crystal & space group & system & theory & remark & result \\
\hline
alpha-quartz SiO2 & P3221 & As on Si's site next to C on Si's site, charge +1 & DFT-r2SCAN & such values missed their lab check & initial-state O 1s core-level binding energy shift relative to the pristine crystal for an atom 0.9 Å from the defect center 0.24 eV; initial-state O 1s core-level binding energy shift relative to the pristine crystal for an atom 2.1 Å from the defect center 2.79 eV; initial-state O 1s core-level binding-energy shift relative to the perfect crystal (single atom 2.4 Å from the defect center, lower value of the 2 inequivalent sites at that distance) 2.75 eV; initial-state ΔE_B(O 1s) w.r.t. perfect crystal (one atom at r = 2.4 Å from defect center, higher-valued of 2 site types at this r) 2.87 eV; initial-state O 1s core-level binding energy shift relative to the pristine crystal for an atom 2.5 Å from the defect center 1.51 eV; initial-state O 1s core-level binding energy shift relative to the pristine crystal for an atom 3.0 Å from the defect center 1.57 eV \\
beta-Ga2O3 & - & Cl incorporated on the O sublattice, +1 charge state, on the oxygen site with 3 gallium neighbors between 1.84 and 1.94 Å & DFT-r2SCAN & such values missed their lab check & initial-state ΔE_B(O 1s) w.r.t. perfect crystal (one atom at r = 3.1 Å from defect center, higher-valued of 2 site types at this r) 0.50 eV \\
monoclinic ZrO2 & P21/c & Sr on Zr's site, charge -2 & DFT-r2SCAN & such values missed their lab check & initial-state O 1s core-level binding energy shift relative to the pristine crystal for an atom 3.6 Å from the defect center -0.35 eV; initial-state O 1s core-level binding energy shift relative to the pristine crystal for an atom 4.7 Å from the defect center -0.58 eV \\
α-Al2O3 & R-3c & F on O's site next to interstitial H, charge -2 & DFT-r2SCAN & such values missed their lab check & initial-state O 1s core-level binding energy shift relative to the pristine crystal for an atom 3.0 Å from the defect center -1.21 eV; initial-state O 1s core-level binding energy shift relative to the pristine crystal for an atom 3.1 Å from the defect center -0.70 eV; initial-state O 1s core-level binding-energy shift relative to the perfect crystal (single atom 3.2 Å from the defect center, lower value of the 2 inequivalent sites at that distance) -1.43 eV; initial-state ΔE_B(O 1s) w.r.t. perfect crystal (one atom at r = 3.2 Å from defect center, higher-valued of 2 site types at this r) -0.81 eV; initial-state O 1s core-level binding energy shift relative to the pristine crystal for an atom 3.5 Å from the defect center -0.67 eV; initial-state O 1s core-level binding energy shift relative to the pristine crystal for an atom 3.8 Å from the defect center -1.52 eV \\
monoclinic HfO2 & P21/c & In on Hf's site next to interstitial H, charge 0 & DFT-r2SCAN & such values missed their lab check & initial-state O 1s core-level binding energy shift relative to the pristine crystal for an atom 3.3 Å from the defect center 0.14 eV; initial-state O 1s core-level binding energy shift relative to the pristine crystal for an atom 3.4 Å from the defect center -0.07 eV; initial-state O 1s core-level binding energy shift relative to the pristine crystal for an atom 3.6 Å from the defect center 0.00 eV; initial-state O 1s core-level binding energy shift relative to the pristine crystal for an atom 4.7 Å from the defect center 0.16 eV; initial-state O 1s core-level binding energy shift relative to the pristine crystal for an atom 4.8 Å from the defect center 0.14 eV; initial-state O 1s core-level binding energy shift relative to the pristine crystal for an atom 5.1 Å from the defect center 0.19 eV \\
InGaZnO4 & P2/m & Sn on In's site next to Zn on Ga's site, Ga and Zn ordered in rows, charge 0, on the In site with 6 O at 2.17 to 2.23 Å & DFT-r2SCAN & such values missed their lab check & initial-state O 1s core-level binding energy shift relative to the pristine crystal for an atom 1.0 Å from the defect center 0.12 eV; initial-state O 1s core-level binding energy shift relative to the pristine crystal for an atom 2.2 Å from the defect center -0.44 eV; initial-state O 1s core-level binding-energy shift relative to the perfect crystal, averaged over 2 atoms 2.5 Å from the defect center 0.41 eV; initial-state O 1s core-level binding-energy shift relative to the perfect crystal, averaged over 2 atoms 3.0 Å from the defect center 0.38 eV; initial-state O 1s core-level binding-energy shift relative to the perfect crystal, averaged over 2 atoms 3.1 Å from the defect center -0.46 eV; initial-state O 1s core-level binding energy shift relative to the pristine crystal for an atom 3.8 Å from the defect center 0.40 eV \\
ordered Hf0.5Zr0.5O2 & #7 & F–N defect pair (F_O–N_O), polar orthorhombic polymorph, Hf/Zr ordered in alternate (001) layers, net charge +2, O sites with coordination shells [2 × Hf at 2.04–2.13 Å + 1 × Zr at 2.17 Å] and [2 × Zr at 2.04–2.16 Å + 1 × Hf at 2.13 Å] & DFT-r2SCAN & such values missed their lab check & initial-state O 1s core-level binding energy shift relative to the pristine crystal for an atom 3.3 Å from the defect center 0.21 eV; initial-state O 1s core-level binding-energy shift relative to the perfect crystal (single atom 3.8 Å from the defect center, lower value of the 2 inequivalent sites at that distance) 0.23 eV; initial-state ΔE_B(O 1s) w.r.t. perfect crystal (one atom at r = 3.8 Å from defect center, higher-valued of 2 site types at this r) 0.47 eV; initial-state O 1s core-level binding energy shift relative to the pristine crystal for an atom 4.0 Å from the defect center 0.18 eV; initial-state O 1s core-level binding energy shift relative to the pristine crystal for an atom 4.2 Å from the defect center 0.44 eV; initial-state O 1s core-level binding energy shift relative to the pristine crystal for an atom 5.7 Å from the defect center 0.49 eV \\